formula  space group  system  method  remark  result
K<sub>2</sub>ThAu<sub>2</sub>Te<sub>4</sub>  C2/m, No. 12  -  PET-OMat-S (machine-learned potential)  without LO-TO splitting  maximum zone-center phonon frequency (no LO-TO splitting) 144 1/cm
AgBS2  I-42d  -  DFT-r2SCAN  -  Hill shear modulus 24.86 GPa; Hill-averaged Young's modulus 68.84 GPa; elastic stiffness c11 151.5 GPa; elastic stiffness c12 81.46 GPa; elastic stiffness c13 82.63 GPa; elastic stiffness c33 110.4 GPa
Ni5Ga2Sb  I4/mmm  neutral Ga-on-Sb antisite, 32-atom cell  DFT-r2SCAN  -  average displacement of first-nearest-neighbor atoms away from the defect site -0.048 Å; largest displacement magnitude among host-lattice atoms 0.058 Å
ZnGa2SiAs4  I-42m  -  DFT-r2SCAN  -  hole effective mass (harmonic mean over directions) 0.185 m₀; Hill shear modulus 48.18 GPa; Hill-averaged Young's modulus 118.9 GPa; elastic stiffness c11 120.0 GPa; elastic stiffness c12 50.67 GPa; elastic stiffness c13 52.87 GPa
Cs2NaScH6  Fm-3m  neutral Na-on-Sc antisite, 40-atom cell, from the pure elements  MACE-MPA-0+D3(BJ) (machine-learned potential)  -  defect formation energy 3.8 eV
InGa<sub>4</sub>As<sub>2</sub>Sb<sub>3</sub>  F222, No. 22  substitutional Ge impurity at the Ga site (site 2 of 2), 1 of 12 replaced  TM  -  theoretical occupied-unoccupied gap 0.000 eV
Ni2AuCu  I-4m2  (100) surface, 7.3 Å film  DFT-PBEsol  -  mean NN distance 2.500 Å; height difference between the highest and lowest nuclei in the film 5.717 Å; minimum nearest-neighbour distance 2.457 Å
SrAgCu<sub>2</sub>Sb<sub>2</sub> (10-10)  P-3m1, No. 164  slab thickness = 3.8 Å  WC  doubtful: it includes the strain energy of another functional's geometry  surface energy per unit area 1.0 J m⁻²
Cs2BaI4  C2/m  (010) surface, 7.6 Å film  SG4  -  IP 5.1 eV
Ti<sub>6</sub>Rh<sub>7</sub>Al<sub>16</sub>  Fm-3m, No. 225  substitutional Au impurity at the Rh site (site 1 of 2), 1 of 7 replaced  DFT-PBEsol  -  substitutional energy 0.9 eV
ZrPdSi (10-10)  P-62m, No. 189  slab thickness = 22.8 Å  DFT-r2SCAN  -  work function φ 3.2 eV
MnAuO<sub>3</sub>  P2<sub>1</sub>/m, No. 11  neutral interstitial Au, 30-atom supercell, referenced to the pure elements  vdW-DF-cx  not the ground state; doubtful: it includes the strain energy of another functional's geometry  defect formation energy 3.3 eV
Mn6Co6WGe5  P-62m  far pair  HISS  -  mean density of states in a window of roughly ±0.4 eV centred on E<sub>F</sub> 0.229 states/eV per atom; DOS spin polarization near E<sub>F</sub> -27.26 %; largest on-site spin moment 3.835 Bohr magnetons
CaSb<sub>2</sub>F<sub>12</sub>  P-1, No. 2  two-dimensional structure, 1L  r2SCAN+D3(BJ)  -  E<sub>f</sub> -2.8 eV/atom
Ti4NbNi3Ge4  Pm  -  DFT-r2SCAN  -  mean density of states in a window of roughly ±0.4 eV centred on E<sub>F</sub> 0.668 states/eV per atom
Ti<sub>5</sub>CrRh<sub>4</sub> (110)  P4/mmm, No. 123  slab thickness = 4.2 Å  DFT-PBEsol  doubtful  mean density of states in a window of roughly ±0.2 eV centred on E<sub>F</sub> 1.171 states/eV per atom